Sc3Cu7Zn2 (R-3m, No. 166), Ag replacing Cu (AgCu) (7-fold site), 14.3% Ag / WC / near-Fermi-level density of states (DOS, window half-width ≈ 0.4 eV): 0.709 states/eV per atom
α′-Ag3In (Pm-3m), As substituting for In, 1 in 8 / DFT (r2SCAN) / near-Fermi-level density of states (DOS, window half-width ≈ 0.4 eV): 0.323 states/eV per atom
Y8IrSi15 (P-6m2, No. 187) / HSE03 / near-Fermi-level density of states (DOS, window half-width ≈ 0.4 eV): 0.365 states/eV per atom
Ti2SiAs3 (P-4m2, No. 115), neutral As monovacancy (VAs) (8-fold site), 48-atom cell / optB86b-vdW / near-Fermi-level density of states (DOS, window half-width ≈ 0.4 eV): 0.375 states/eV per atom
Ba2ZnGa3Al4 (P-4m2, No. 115) / r²SCAN+SOC / near-Fermi-level density of states (DOS, window half-width ≈ 0.4 eV): 0.271 states/eV per atom
Ba4IrS6 (R-3c) / DFT (r2SCAN) (remark: doubtful: the average over energy may be far from the value at the Fermi level itself, and can even change the other way) / near-Fermi-level density of states (DOS, window half-width ≈ 0.4 eV): 0.591 states/eV per atom
HfTi3Pd2 (P4mm, No. 99), neutral Hf-on-Ti antisite defect (HfTi) (site 1 of 3), 24-atom cell / DFT (r2SCAN) / near-Fermi-level density of states (DOS, window half-width ≈ 0.4 eV): 0.678 states/eV per atom
Ti6IrPd (Pm-3, No. 200), Cu replacing Ir (CuIr), 1 in 4 / DFT (LDA) / near-Fermi-level density of states (DOS, window half-width ≈ 0.4 eV): 1.380 states/eV per atom
Ca3LaSn12 (P4/mmm), neutral N interstitial, 32-atom cell / DFT (LDA) / near-Fermi-level density of states (DOS, window half-width ≈ 0.4 eV): 0.436 states/eV per atom
phi-Mn3Al10, Co replacing Mn (CoMn), 1 in 6 / DFT-PBEsol / near-Fermi-level density of states (DOS, window half-width ≈ 0.4 eV): 0.504 states/eV per atom / spin polarization P close to the Fermi level: 1.64 % / net spin magnetization integrated over the cell: 4.38 Bohr magnetons / largest on-site spin moment: 1.109 Bohr magnetons
BaAu6Si8 (R-3, No. 148), neutral Au monovacancy (VAu), 30-atom cell / DFT-PBEsol / near-Fermi-level density of states (DOS, window half-width ≈ 0.4 eV): 0.367 states/eV per atom
MnNi3Se6 (R-3, No. 148) / DFT-PBEsol / near-Fermi-level density of states (DOS, window half-width ≈ 0.4 eV): 0.656 states/eV per atom / spin polarization P close to the Fermi level: -7.87 % / largest on-site spin moment: 2.241 Bohr magnetons / formation energy referenced to the R-3 phases of Ni2Se3 and Mn2Se3: 2.938 meV per atom